DFT results

r²SCAN+rVV10 predicts that Ag3RuCl8 (space group #21) has a Bader partial charge averaged over Ag sites of 0.73 e, a Bader partial charge averaged over Ru sites of 1.37 e and a Bader partial charge averaged over Cl sites of -0.45 e. r²SCAN predicts that Rh5IrB4 (space group #12) has a Bader partial charge averaged over Rh sites of -0.12 e, a Bader partial charge averaged over Ir sites of -0.17 e and a Bader partial charge averaged over B sites of 0.20 e. r²SCAN gives CaYGa3 (space group Cmcm) a Bader partial charge averaged over Ca sites of 1.34 e, a Bader partial charge averaged over Y sites of 1.66 e and a Bader partial charge averaged over Ga sites of -1.00 e. r²SCAN gives Ba3CaRh2O9 (space group #15) a Bader partial charge averaged over Ba sites of 1.62 e, a Bader partial charge averaged over Ca sites of 1.55 e, a Bader partial charge averaged over Rh sites of 1.77 e and a Bader partial charge averaged over O sites of -1.10 e. r²SCAN gives Ag2GaAl (space group C2/c) a Bader partial charge averaged over Ag sites of -0.43 e, a Bader partial charge averaged over Ga sites of -0.05 e and a Bader partial charge averaged over Al sites of 0.91 e. r²SCAN+rVV10 predicts that CsAgYBr6 (space group #5) has a Bader partial charge averaged over Cs sites of 0.88 e, a Bader partial charge averaged over Ag sites of 0.68 e, a Bader partial charge averaged over Y sites of 2.09 e and a Bader partial charge averaged over Br sites of -0.61 e. r²SCAN+rVV10 gives K7O2BrCl2 (space group #139) a Bader partial charge averaged over K sites of 0.80 e, a Bader partial charge averaged over O sites of -1.52 e, a Bader partial charge averaged over Br sites of -0.85 e and a Bader partial charge averaged over Cl sites of -0.88 e. r²SCAN predicts that ScCoIrGa (space group F-43m) has a Bader partial charge averaged over Sc sites of 1.54 e, a Bader partial charge averaged over Co sites of -0.24 e, a Bader partial charge averaged over Ir sites of -1.63 e and a Bader partial charge averaged over Ga sites of 0.33 e. r²SCAN gives Pd8Sn2P (space group #12) a Bader partial charge averaged over Pd sites of -0.22 e, a Bader partial charge averaged over Sn sites of 0.81 e and a Bader partial charge averaged over P sites of 0.11 e. r²SCAN gives ScUSe3 (space group #63) a Bader partial charge averaged over Sc sites of 1.78 e, a Bader partial charge averaged over U sites of 1.85 e and a Bader partial charge averaged over Se sites of -1.21 e. r²SCAN predicts that B33 ZrPt has a Bader partial charge averaged over Zr sites of 1.80 e and a Bader partial charge averaged over Pt sites of -1.80 e. r²SCAN predicts that Ba8RhPtAu2 (space group #10) has a Bader partial charge averaged over Ba sites of 0.91 e, a Bader partial charge averaged over Rh sites of -2.01 e, a Bader partial charge averaged over Pt sites of -1.91 e and a Bader partial charge averaged over Au sites of -1.69 e.